First-principles data

At the transition-state theory on HSE06-D3(BJ)//r²SCAN+rVV10 level, SiHCl3 adsorbed on methylated amorphous SiO$_{2}$ as a model for SiOCH, with 2.8 Si–CH$_{3}$ nm⁻² and 1.4 OH nm⁻² (1.45 nm² supercell) (remark: not checked against measurements; one patch of a glass that a learned potential made; the slab may have a lower form) shows an Arrhenius E$_{a}$ for molecular desorption at 250 °C of 0.52 eV, a 150 °C rate constant for desorption as the intact molecule, as log10(k/s⁻¹) of 9.7, a 250 °C rate constant for desorption as the intact molecule, as log10(k/s⁻¹) of 10.9, a 350 °C rate constant for desorption as the intact molecule, as log10(k/s⁻¹) of 11.7 and a 450 °C rate constant for desorption as the intact molecule, as log10(k/s⁻¹) of 12.3.

According to transition-state theory on HSE06-D3(BJ)//r²SCAN+rVV10, (3-aminopropyl)triethoxysilane adsorbed on a-Si$_{3}$N$_{4}$ with 4.3 NH$_{2}$/nm² and 4.3 NH/nm² (1.16 nm² supercell) (remark: not checked against measurements; crowded by its periodic images; one patch of a glass that a learned potential made; the slab has a lower form) has an Arrhenius E$_{a}$ for molecular desorption at 250 °C of 1.33 eV, a 150 °C rate constant for desorption as the intact molecule, as log10(k/s⁻¹) of 4.8, a 250 °C rate constant for desorption as the intact molecule, as log10(k/s⁻¹) of 7.9, a 350 °C rate constant for desorption as the intact molecule, as log10(k/s⁻¹) of 9.9 and a 450 °C rate constant for desorption as the intact molecule, as log10(k/s⁻¹) of 11.4.

According to transition-state theory on rev-vdW-DF2//r²SCAN+rVV10, tetrakis(dimethylamido)molybdenum adsorbed on a full inhibitor layer of acetylacetone (enol) (bound by Hacac → C5H7O2* + ½ H2; 2.7 per nm²), less one molecule per cell, on clean W(110) surface (1.48 nm² supercell) (remark: not checked against measurements; it binds more strongly between the inhibitors; its electronic state is in doubt; rates may be too high at low temperature; with estimated vibrations) has an Arrhenius E$_{a}$ for molecular desorption at 250 °C of 0.89 eV, a 150 °C rate constant for desorption as the intact molecule, as log10(k/s⁻¹) of 8.0, a 250 °C rate constant for desorption as the intact molecule, as log10(k/s⁻¹) of 10.1 and a 350 °C rate constant for desorption as the intact molecule, as log10(k/s⁻¹) of 11.4.

At the transition-state theory on optB88-vdW//r²SCAN+rVV10 level, (1-ethyl-1,4-cyclohexadiene)(ethylbenzene)ruthenium adsorbed on a full inhibitor layer of butanethiol (bound by BuSH → C4H9S* + ½ H2; 5.7 per nm²), less one molecule per cell, on clean Ru(0001) surface (1.57 nm² supercell) (remark: not checked against measurements; with estimated vibrations) shows an Arrhenius E$_{a}$ for molecular desorption at 250 °C of 0.95 eV, a 150 °C rate constant for desorption as the intact molecule, as log10(k/s⁻¹) of 7.8, a 250 °C rate constant for desorption as the intact molecule, as log10(k/s⁻¹) of 10.0 and a 350 °C rate constant for desorption as the intact molecule, as log10(k/s⁻¹) of 11.4.